Simulation summary

[transition-state theory on rev-vdW-DF2//r²SCAN+rVV10] amorphous SiO2 with 4.1 OH per nm², reaction O-H* + MoO2Cl2 → O-MoO2Cl* + HCl at a full inhibitor layer of butylphosphonic acid (bound by BuPO3H2 + OH* → PC4H10O3* + H2O; 3.4 per nm²), 1.45 nm² cell, gas at 10 Pa (remark: not checked against measurements; an unconfirmed saddle; one patch of a glass that a learned potential made; the separated products may be too high; the slab has a lower form; with estimated vibrations): lg(r_net / s⁻¹) per site, competing pathways excluded, T = 250 °C = -14.6, lg(r_net / s⁻¹) per site, competing pathways excluded, T = 400 °C = -11.4, lg(r_net / s⁻¹) per site, competing pathways excluded, T = 550 °C = -9.3
[transition-state theory on r²SCAN+rVV10] Ru (0001), bare, reaction Hf(NMe2)4 → Hf(NMe2)3* + NMe2* (Hf(NMe2)4 = tetrakis(dimethylamido)hafnium) at a full inhibitor layer of C6H6 (bound by C6H6 → C6H6*; 2.5 per nm²), 1.57 nm² cell, gas at 10 Pa (remark: not checked against measurements; from a constrained structure, not a true saddle; includes a rearrangement of the surface; the inhibitors move aside, over an unknown barrier; the product can fall back, so it assumes a further step that takes 1 s; with estimated vibrations): lg(r_net / s⁻¹) per site, competing pathways excluded, T = 150 °C = -24.6, lg(r_net / s⁻¹) per site, competing pathways excluded, T = 250 °C = -23.7, lg(r_net / s⁻¹) per site, competing pathways excluded, T = 350 °C = -23.1
[transition-state theory on optB88-vdW//r²SCAN+rVV10] amorphous Al₂O₃ with 7.2 OH per 100 Å² of surface, reaction O-[C2H5]* + MoO2Cl2 → O-MoOCl2(O[C2H5])* at a full inhibitor layer of iodoethane (bound by EtI + H* → C2H5* + HI; 4.5 per nm²), less one molecule per cell,, 1.11 nm² cell, gas at 10 Pa (remark: not checked against measurements; one patch of a glass that a learned potential made; the slab has a lower form; with estimated vibrations): lg(r_net / s⁻¹) per site, competing pathways excluded, T = 250 °C = -13.9, lg(r_net / s⁻¹) per site, competing pathways excluded, T = 400 °C = -11.0, lg(r_net / s⁻¹) per site, competing pathways excluded, T = 550 °C = -9.2
[transition-state theory on HSE06-D3(BJ)//r²SCAN+rVV10] amorphous HfO2 with 6.7 OH per nm², reaction HfCl4 → HfCl3* + Cl* at a full inhibitor layer of trimethoxy(propyl)silane (bound by Si(nPr)(OMe)3 + H* → SiC5H13O2* + CH4O; 2.5 per nm²), less one molecule per cell,, 1.19 nm² cell, gas at 10 Pa (remark: not checked against measurements; from a constrained structure, not a true saddle; one patch of a glass that a learned potential made; the product can fall back, so it assumes a further step that takes 1 s; with estimated vibrations): lg(r_net / s⁻¹) per site, competing pathways excluded, T = 150 °C = -7.6, lg(r_net / s⁻¹) per site, competing pathways excluded, T = 250 °C = -6.0, lg(r_net / s⁻¹) per site, competing pathways excluded, T = 350 °C = -5.0
[transition-state theory on HSE06-D3(BJ)//r²SCAN+rVV10] amorphous Si₃N₄ with 4.3×10¹⁴ cm⁻² NH₂ and 4.3×10¹⁴ cm⁻² NH, reaction [C5H7O2]* + Ru(EtCp)(NC4H4) → EtCp* + [C5H7O2]Ru(NC4H4) (Ru(EtCp)(NC4H4) = (ethylcyclopentadienyl)(pyrrolyl)ruthenium) at a full inhibitor layer of acetylacetone (enol) (bound by Hacac + NH2* → C5H7O2* + NH3; 3.4 per nm²), less one molecule per cell,, 1.16 nm² cell, gas at 10 Pa (remark: not checked against measurements; from a constrained structure, not a true saddle; its edge-sharing tetrahedra may be unusually reactive; one patch of a glass that a learned potential made; the final products' energy is unknown; the slab has a lower form; with estimated vibrations): lg(r_net / s⁻¹) per site, competing pathways excluded, T = 150 °C = -73.1, lg(r_net / s⁻¹) per site, competing pathways excluded, T = 250 °C = -59.5, lg(r_net / s⁻¹) per site, competing pathways excluded, T = 350 °C = -50.2